Calculated properties

| Compound | Symmetry | Functional | Result |
|---|---|---|---|
| Fe3NiAl4 | P2/m, #10 | r2SCAN meta-GGA | max. atomic-sphere spin moment ms 2.23 μB |
| CuHgSCl | Pbam, #55 | r2SCAN+rVV10 | mean atoms-in-molecules (AIM) charge on Cu 0.58 e; mean atoms-in-molecules (AIM) charge on Hg 0.62 e; mean atoms-in-molecules (AIM) charge on S -0.55 e; mean atoms-in-molecules (AIM) charge on Cl -0.65 e |
| C24H40FeN2O4 | P-1, #2 | r2SCAN+rVV10 shifted to the HSE06 gap | n(0) 1.62; optical dielectric constant 2.64; refractive index at a wavelength of 589 nm 1.64; double refraction at long wavelengths 0.033; optical anisotropy Δn (589 nm) 0.042; V-number 47 |
| WMo2Te2Se4 | P3m1, #156 | r2SCAN+SOC | spin splitting of the valence band 430 meV; CB spin splitting 16 meV |